According to r2SCAN, MnSe (manganese monoselenide) [#166] has a largest atomic spin magnetic moment of 4.300 μB. At the r2SCAN level, Ca4HfN4 [#2] ((100) in-plane biaxial strain of +2%, no out-of-plane cell relaxation) shows an orientationally averaged effective hole mass (harmonic average) of 2.226 m_e, an energy difference ΔE with respect to the unstrained lattice of 8.656 meV per atom and a direction-averaged in-plane stress σip (positive for tension) of 4.189 GPa.